## SnCd2Cs2Te4 (No. 12), -1% axial strain in the [100] direction
LDA results
energy relative to the unstrained structure: 0.461 meV/atom
tension-positive uniaxial stress: -0.443 GPa

## GaInN2 (No. 166), under biaxial strain of +0.8% in the (10-10) plane
PBEsol results
energy relative to the unstrained structure: 1.208 meV/atom
average in-plane stress (tensile positive): 2.612 GPa

## GeSi2 (No. 164), under biaxial strain of +1.5% in the (0001) plane
WC results
energy relative to the unstrained structure: 5.753 meV/atom
average in-plane stress (tensile positive): 2.888 GPa

## TlKS3 (No. 36), shear strain of +1.12% between the [001] and [010] directions
PET-OMat-S (machine-learned potential) results
energy relative to the unstrained structure: 0.072 meV/atom
shear component of the stress tensor: 0.079 GPa

## MgCd4O5 (I-4), -2.25% uniaxial strain along [001]
r2SCAN+D4 results
energy relative to the unstrained structure: 0.596 meV/atom
tension-positive uniaxial stress: -0.516 GPa

## Ge5Si (I-4m2), +1.6% biaxial strain in the (001) plane
SOGGA results
energy relative to the unstrained structure: 4.373 meV/atom
average in-plane stress (tensile positive): 2.049 GPa

## In2NP (No. 156), (0001) plane strained biaxially by +1.5%, remaining dimensions unchanged
PBEsol results
energy relative to the unstrained structure: 5.110 meV/atom
average in-plane stress (tensile positive): 2.615 GPa

## wurtzite boron phosphide, under biaxial strain of +0.5% in the (10-10) plane
GFN1-xTB (tight binding) results
energy relative to the unstrained structure: 0.762 meV/atom
average in-plane stress (tensile positive): 2.024 GPa

## beta-tin (No. 141), -3.6% axial strain in the [100] direction
r2SCAN results
remark: doubtful
energy relative to the unstrained structure: 3.234 meV/atom

## Ge2Sn3 (R3m), +4.5% biaxial strain in the (0001) plane
PBEsol results
energy relative to the unstrained structure: 36.64 meV/atom
average in-plane stress (tensile positive): 4.095 GPa

## rhombohedral arsenic telluride, under biaxial strain of -0.8% in the (0001) plane
PET-OMAD-S+D3(BJ) (machine-learned potential) results
energy relative to the unstrained structure: 0.622 meV/atom
average in-plane stress (tensile positive): -0.490 GPa

## Cs2SeI4 (I4/mmm), -1.2% biaxial strain in the (001) plane
WC results
energy relative to the unstrained structure: 0.680 meV/atom
average in-plane stress (tensile positive): -0.156 GPa

## Ruddlesden-Popper Sr2TiO4 (I4/mmm), +3.6% shear strain between [110] and [001]
r2SCAN results
energy relative to the unstrained structure: 4.011 meV/atom
shear component of the stress tensor: 2.628 GPa

## AlN (R3m), +1.6% uniaxial strain along [0001]
rSCAN results
energy relative to the unstrained structure: 3.477 meV/atom
tension-positive uniaxial stress: 6.721 GPa

## TiGeO4 (No. 119), under biaxial strain of -1.2% in the (001) plane
PET-OMAD-S+D3(BJ) (machine-learned potential) results
energy relative to the unstrained structure: 3.028 meV/atom
average in-plane stress (tensile positive): -3.703 GPa

## La2MgSiO6 (No. 87), under biaxial strain of -1.2% in the (001) plane
mBEEF results
energy relative to the unstrained structure: 3.718 meV/atom
average in-plane stress (tensile positive): -4.234 GPa

## fluorite-type CoSi2 (Fm-3m), +1% biaxial strain in the (111) plane
CHGNet 0.3.0 (machine-learned potential) results
energy relative to the unstrained structure: 0.952 meV/atom
average in-plane stress (tensile positive): 1.036 GPa

## ZnTe (zinc telluride) (No. 216), shear strain of +2.25% between the [001] and [110] directions
mBEEF results
energy relative to the unstrained structure: 2.283 meV/atom
shear component of the stress tensor: 0.663 GPa

## orthorhombic lanthanum scandate (No. 62), +2.4% axial strain in the [010] direction
PET-MAD-S 1.6 (machine-learned potential) results
energy relative to the unstrained structure: 4.215 meV/atom
tension-positive uniaxial stress: 4.189 GPa

## Zn3CdS3Te (No. 156), +1.5% strain along the [1-100] axis, no transverse cell relaxation
Stillinger-Weber (force field) results
energy relative to the unstrained structure: 2.519 meV/atom
tension-positive uniaxial stress: 2.304 GPa

## CdLiNaO2 (No. 12), (001) plane strained biaxially by +2.25%, remaining dimensions unchanged
PBEsol results
remark: doubtful: two programs disagree under PBEsol
energy relative to the unstrained structure: 6.648 meV/atom

## Ba4O3 (No. 215), under biaxial strain of +1.2% in the (111) plane
r2SCAN+D3(BJ) results
energy relative to the unstrained structure: 1.432 meV/atom
average in-plane stress (tensile positive): 0.602 GPa

## GaAg2Sr (No. 166), +0.8% axial strain in the [1-100] direction
SevenNet-0 (machine-learned potential) results
energy relative to the unstrained structure: 0.254 meV/atom
tension-positive uniaxial stress: 0.404 GPa

## LaCoPoO6 (P312), +1.5% biaxial strain in the (0001) plane
PET-MAD-S 1.6 (machine-learned potential) results
energy relative to the unstrained structure: 5.078 meV/atom
average in-plane stress (tensile positive): 3.994 GPa